Compound & Case & Functional & Remark & Result \\
\hline
reaction Ru(Me-amd)2* → Ru(CH3NC(CH3)NCH2)(Me-amd)* + H* on Ru(10-11) & Me-amd: N,N'-dimethylacetamidinate & r²SCAN+rVV10//rev-vdW-DF2 & the same calculation in rev-vdW-DF2 missed its lab check & activation energy from the adsorbed reactant 0.68 eV \\
amorphous Si$_{3}$N$_{4}$ with 4.3 NH$_{2}$ and 4.3 NH per 100 Å² of surface & MoOF4 adsorbed on a full inhibitor layer of acetylacetone (enol) (bound by Hacac + NH2* → C5H7O2* + NH3; 3.4 per nm²), less one molecule per cell,, supercell area of 1.16 nm² & transition-state theory on r²SCAN+rVV10 & not checked against measurements; one patch of a glass that a learned potential made; the slab has a lower form; with estimated vibrations & Arrhenius E$_{a}$ for molecular desorption at 400 °C 1.28 eV; log10 A (s⁻¹), molecular desorption, 400 °C 17.5; log10 k$_{des}$ (k$_{des}$ in s⁻¹) for desorption of the intact molecule at 250 °C 5.1; log10 k$_{des}$ (k$_{des}$ in s⁻¹) for desorption of the intact molecule at 400 °C 7.9; log10 k$_{des}$ (k$_{des}$ in s⁻¹) for desorption of the intact molecule at 550 °C 9.6 \\
gas-phase dissociation BMeI2⁻ → BMeI + I⁻ & - & ωB97M-V//ωB97X-D3(BJ) & not checked against measurements & reaction energy for dissociation at 0 K 1.26 eV \\
*SiH$_{3}$N(CH$_{3}$)$_{2}$ → *SiH$_{2}$N(CH$_{3}$)$_{2}$ + *H on the Ni/Si-terminated NiSi(111) facet & - & RPBE//rev-vdW-DF2 & not checked against measurements & reaction energy relative to isolated adsorbed species, without coadsorbate interactions -1.14 eV \\